Simulation summary

According to GGA-PBEsol, Hf$_{3}$Nb$_{3}$Si$_{2}$ [R32] (periodic 1/1 multilayer) has a formation energy of -0.32 eV/atom.

At the r2SCAN meta-GGA level, NbIrCo$_{2}$ [Ama2] shows a formation energy of -0.27 eV/atom.

According to MACE-MPA-0 (machine-learned potential), HfZrInN [P2/c] (periodic 2/2 multilayer) has a formation energy of -1.06 eV/atom.

At the SevenNet-0 (machine-learned potential) level, TaPdPtNi [P4/nmm] (periodic 1/1 multilayer) shows a formation energy of -0.54 eV/atom.